Calculated properties

FeInO3 (space group R32) / GGA-PBEsol (remark: not the ground state) / magnetic moment per atom 1.00 Bohr magnetons per atom
Y2ScInN4 (space group Pmmm) / PET-MAD-S 1.6 (machine-learned potential) (remark: without LO-TO splitting) / ω_max(Γ) 598 cm^-1
WMoSe3Te (space group P3m1) / PBE+D3(BJ) / enthalpy of formation -0.48 eV atom⁻¹
Co6TiSi2 (space group P-6), at 9 GPa / GGA-PBEsol / unit-cell edge length a 6.530 Å / c-axis lattice parameter 2.519 Å / crystallographic density Dx 8.170 g/cm³ / mean nearest-neighbour distance 2.312 Å / average distance from the Co site to the atoms in its nearest-neighbour shell 2.432 Å
NiCoIn (space group P6_3/mmc) / GGA-PBEsol / magnetic moment per atom 0.32 Bohr magnetons per atom
ZnGa2O4 (space group Fd-3m), fixed ZnAl2O4 cell / GGA-PBEsol / computed minimum direct band gap 3.339 eV
SnSi5 (space group P3m1) / DFT-LDA (remark: without LO-TO splitting) / ω_max(Γ) 495 cm^-1
ZnAl6SnN8 (space group Pm), -1.5% uniaxial strain along [010] / PBEsol+D3(BJ) / computed band gap Eg 2.13 eV
MgCd3O4 (space group P3m1) / r²SCAN / computed band gap Eg 0.52 eV
TaWS2Se2 (space group P3m1), -1.5% biaxial strain parallel to (0001) / r2SCAN+rVV10 / unit-cell edge length a 3.261 Å / c-axis lattice parameter 12.78 Å / crystallographic density Dx 8.276 g/cm³ / mean nearest-neighbour distance 2.468 Å / minimum distance from W to its nearest neighbors 2.418 Å / maximum distance from W to its first-shell neighbors 2.530 Å
AlB3N4 (space group P3m1), +2% biaxial strain parallel to (11-20) / GGA-PBEsol / computed minimum direct band gap 4.367 eV
Al4TeSeS2 (space group P3m1), +1.5% biaxial strain in the (0001) plane / PBE+D3(BJ) / atomic volume 24.7 Å^3/atom
DyGd2Co7C2 (space group P6_3/mmc) / PBE+U / enthalpy of formation -0.19 eV atom⁻¹
PbCdSe2 (space group Cm), on the lattice of PbCdS2 / HSE06@PBE / computed minimum direct band gap 1.448 eV
Zr12MnCoTe4 (space group P-62m), +1% biaxial strain parallel to (0001) / DFT-LDA / D(E) averaged from about 0.4 eV below to about 0.4 eV above EF 0.801 states/eV per atom / E_strained − E_unstrained 2.805 meV/atom / avg. in-plane stress (+ = tension) 2.341 GPa
ScAlGa2N4 (space group R3m) / GGA-PBE / atomic volume 9.9 Å^3/atom